rMS-RPBEl predicts that Cu3AgNb4O12 (#1) (at 2.5 GPa) has an electron effective mass of 0.96 m_0.

r²SCAN+rVV10 predicts that ordered W0.5Mo0.5Se0.75Te1.25 (#156) (-4.5% biaxial strain in the (0001) plane) has an electron effective mass of 0.43 m_0.

LAK gives In2ScB2N5 (R3m) (on the lattice of In2GaB2N5) an electron effective mass of 0.32 m_0.

r²SCAN gives FrAgSnCl2F4 (#5) an electron effective mass of 0.61 m_0.

GLLB-SC predicts that A-type yttrium oxide (-2% uniaxial strain along [11-20]) has an electron effective mass of 0.89 m_0.

HSE06 gives ordered NaBa0.5Sr0.5BO3 (#8) an electron effective mass of 0.51 m_0.

GGA-PBEsol predicts that HgMg2S2Se (#156) has an electron effective mass of 0.11 m_0.

N12-SX gives CsRbCaFeH6 (#156) an electron effective mass of 0.58 m_0.

HSE06 predicts that SrMgO2 (#63) has an electron effective mass of 0.36 m_0.

r²SCAN+rVV10 gives GeHF3 (#173) (at 8 GPa) (remark: doubtful) an electron effective mass of 2.93 m_0.

r²SCAN gives LuSeO3F (P-1) (-1.5% biaxial strain in the (001) plane) an electron effective mass of 1.87 m_0.

TM predicts that NaCu2VS4 (P-42m) (-1.2% uniaxial strain along [110]) (remark: doubtful) has an electron effective mass of 3.11 m_0.

LDA predicts that CH3Cl (#14) (remark: doubtful: the cells may differ in a second way, such as a distortion that only some of them made, so their differences needn't come from the stated change) has an electron effective mass of 2.31 m_0.

LDA gives CSe2 (R-3m) an electron effective mass of 1.43 m_0.

r²SCAN+D3(BJ) predicts that GeH4 (I-43m) (at 1 GPa) (remark: doubtful: two programs disagree under rVV10) has an electron effective mass of 0.84 m_0.

vdW-DF-cx predicts that magnesium orthogermanate (Mg2GeO4) (#139) (at 16 GPa) has an electron effective mass of 0.32 m_0.

r²SCAN gives arsenopyrite-type iridium pernitride (-2.25% biaxial strain in the (100) plane) an electron effective mass of 1.79 m_0.

GGA-PBEsol predicts that K2AuCuSe2 (#12) (+1.5% biaxial strain in the (010) plane, other dimensions held) has an electron effective mass of 0.33 m_0.

r²SCAN+rVV10 predicts that α-tin selenide has an electron effective mass of 0.22 m_0.

GGA-PBEsol predicts that GaSe2 (#1) (+1.6% uniaxial strain along [100]) has an electron effective mass of 0.15 m_0.

BEEF-vdW gives C20F18N4 (#2) (remark: doubtful) an electron effective mass of 6.66 m_0.

r²SCAN predicts that ordered Mg0.5Cd0.25Zn0.25S (#8) (at 6 GPa) has an electron effective mass of 0.23 m_0.

HISS predicts that C3H3N7S3 (#2) (at 3 GPa) (remark: doubtful) has an electron effective mass of 0.93 m_0.

TASK gives Cd2SiGeP3Bi (#1) an electron effective mass of 0.13 m_0.

BEEF-vdW gives KHBr2 (#140) (+3% shear strain between [001] and [100]) an electron effective mass of 0.38 m_0.

HSE06+D3(BJ) predicts that C3H6N6O5 (P21/c) (at 6 GPa) (remark: doubtful) has an electron effective mass of 4.95 m_0.

r²SCAN gives Ba3Sc4O9 (#146) (on the lattice of Sr3Sc4O9) an electron effective mass of 1.97 m_0.

GGA-PBEsol gives Al3Ga3S6TeSe2 (#8) (+1% biaxial strain in the (001) plane) an electron effective mass of 0.21 m_0.

GGA-PBEsol predicts that ordered Mg0.25Cd0.25Zn0.5O (#160) (+3% biaxial strain in the (11-20) plane) (remark: doubtful: the gap is so narrow that the bands may be inverted) has an electron effective mass of 0.11 m_0.

HSE06+D3 predicts that C5FeO5 (C2/c) has an electron effective mass of 3.32 m_0.

rMGGAC gives Ga2Al4P3Sb3 (P-4m2) (-2.4% biaxial strain in the (001) plane) an electron effective mass of 0.29 m_0.

LDA gives 1T-Sc2CCl2 an electron effective mass of 0.51 m_0.